Relaxed structures from a DFT study of the gas-phase ligand exchange Sc(N(CH3)2)3 + Zn(C2H5)2 → Sc(N(CH3)2)2(C2H5) + Zn(N(CH3)2)(C2H5)

They can include metastable forms and fragments. Learned potentials proposed many of the starting structures.

A free molecule (6 C, 17 H, 2 N and 1 Sc atoms, singlet), relaxed in ωB97X-D3(BJ):
26
pbc="F F F"
Sc -0.13 -0.327 0.236
C 0.161 -0.834 2.342
H 0.743 -1.702 2.686
H -0.733 -0.745 2.983
C 1.003 0.452 2.394
H 0.711 1.219 1.616
H 2.073 0.26 2.211
H 0.928 1.035 3.326
C 2.327 -1.693 -0.58
H 2.389 -2.671 -1.1
H 2.172 -1.909 0.494
H 3.319 -1.206 -0.678
N 1.253 -0.863 -1.093
C 1.415 -0.569 -2.499
H 1.423 -1.488 -3.12
H 2.362 -0.03 -2.706
H 0.59 0.066 -2.861
C -2.136 1.238 -1.568
H -2.194 2.345 -1.6
H -1.419 0.924 -2.345
H -3.133 0.853 -1.867
N -1.73 0.749 -0.27
C -2.655 1.143 0.775
H -2.322 0.756 1.756
H -2.739 2.245 0.867
H -3.678 0.751 0.601

The products' complex (10 C, 28 H, 3 N, 1 Sc and 1 Zn atoms, singlet), relaxed in ωB97X-D3(BJ):
43
pbc="F F F"
Sc 0.632 0.497 0.862
C -0.706 2.898 2.34
H 0.264 2.882 2.867
H -0.821 3.905 1.887
H -1.5 2.796 3.108
N -0.759 1.844 1.353
C -2.01 1.819 0.633
H -2.206 2.761 0.079
H -2.885 1.642 1.294
H -2.016 1.005 -0.12
C 0.468 1.57 -2.114
H -0.501 1.963 -1.774
H 1.202 2.396 -2.054
H 0.367 1.293 -3.182
N 0.878 0.436 -1.289
C 2.181 -0.068 -1.724
H 2.541 -0.86 -1.045
H 2.944 0.733 -1.724
H 2.151 -0.492 -2.747
C -1.568 -1.759 1.383
H -2.287 -0.939 1.24
H -2.025 -2.685 0.986
H -1.432 -1.896 2.473
N -0.3 -1.45 0.725
C 0.66 -2.537 0.933
H 0.827 -2.731 2.009
H 1.641 -2.283 0.497
H 0.325 -3.488 0.473
Zn -0.48 -1.092 -1.282
C 2.508 0.633 1.977
H 3.316 -0.114 1.941
H 2.29 0.828 3.045
C 2.913 1.937 1.264
H 3.543 1.737 0.383
H 2.037 2.515 0.878
H 3.457 2.663 1.893
C -1.578 -1.946 -2.673
H -2.124 -1.161 -3.228
H -0.901 -2.403 -3.419
C -2.563 -3 -2.148
H -2.045 -3.812 -1.609
H -3.287 -2.564 -1.438
H -3.15 -3.474 -2.955

An intermediate (10 C, 28 H, 3 N, 1 Sc and 1 Zn atoms, singlet), relaxed in ωB97X-D3(BJ):
43
pbc="F F F"
Sc -0.137 -0.621 0.759
C 2.394 -2.422 1.303
H 2.722 -3.241 0.63
H 3.302 -2.046 1.819
H 1.736 -2.869 2.066
N 1.696 -1.379 0.588
C 2.513 -0.764 -0.434
H 3.429 -0.288 -0.025
H 2.837 -1.482 -1.215
H 1.956 0.038 -0.961
C -2.502 -0.287 -1.062
H -2.891 0.334 -1.893
H -2.782 0.211 -0.116
H -3.039 -1.254 -1.095
N -1.053 -0.469 -1.136
C -0.669 -1.18 -2.348
H -0.954 -0.622 -3.262
H 0.421 -1.332 -2.371
H -1.147 -2.176 -2.402
C -0.524 -1.327 3.472
H -0.356 -2.333 3.91
H -1.033 -0.712 4.243
H 0.482 -0.881 3.323
N -1.255 -1.375 2.222
C -2.575 -1.933 2.367
H -3.207 -1.349 3.069
H -3.094 -1.956 1.395
H -2.549 -2.975 2.75
Zn -0.278 1.484 -1.062
C -0.046 2.501 -2.736
H -0.918 2.322 -3.391
H -0.037 3.587 -2.54
C 1.241 2.101 -3.48
H 2.143 2.306 -2.878
H 1.259 1.024 -3.72
H 1.367 2.642 -4.436
C 0.082 1.744 0.983
H 1.009 1.271 1.386
H -0.735 1.441 1.678
C 0.263 3.264 1.128
H 0.464 3.57 2.169
H 1.099 3.626 0.509
H -0.635 3.808 0.794
